Simulation summary

GeSeS in Pm by r²SCAN -> electronic permittivity by r2SCAN 6.07
Bi3AgS5 in C2/m by LDA -> formation energy -0.35 eV per atom [expt.: formation enthalpy -0.3724 eV/atom (298 K, EMF)]
Ru2LaB2 in Fddd by r²SCAN -> net magnetic moment 0.00 μB per atom
TaCuBa2O6 in Fm-3m by r²SCAN -> net magnetic moment 0.00 μB per atom
Ga3Ni4Mg in Im-3m by r²SCAN -> volume 12.2 Å³ per atom
MoO3H2 in Cc by r2SCAN+D4 -> calculated band gap 0.70 eV
Na3B3O8H4 in Cc by HSE06 -> calculated least direct gap 6.82 eV
Pb6Cs in Fm-3 by r²SCAN -> volume 50.9 Å³ per atom